First-principles data

Formula  System  Functional  Remark  Preferred charge state for a Fermi level at the valence band top of amorphous InGaZn4O7 [e]  Most stable charge state when E_F lies at the CBM of a-InGaZn4O7 [e]
defect complex of an oxygen vacancy and an added hydrogen atom near the a-Al2O3/a-InGaZn4O7 heterointerface  1.0 Å into the amorphous InGaZn4O7 from interface 1  HSE06  one site in one model; shallow levels aren't counted; the passivant doesn't stay bonded at the defect; includes a wider rearrangement of the stack; its depth differs with its charge  3  1
V_Zn close to the interface of amorphous HfO2 deposited on amorphous InGaZn4O7  2.2 Å into the amorphous InGaZn4O7 from interface 1  HISS  one site in one model; shallow levels aren't counted; the defect moves or rebonds away from this site; includes a wider rearrangement of the stack  2  -2